{"compound": "Ga6P2AsSb3", "space_group": "P1", "system": "neutral Ga vacancy (site 1 of 6), 24-atom cell, from the pure elements", "method": "OFR2", "remark": "doubtful: it includes the strain energy of another functional's geometry", "E_form [eV]": 2.93}
{"compound": "Al₂InScN₄", "space_group": "#25", "system": "neutral Al vacancy (VAl) (site 1 of 2), 32-atom supercell, elemental reference states", "method": "r2SCAN", "E_form [eV]": 7.78}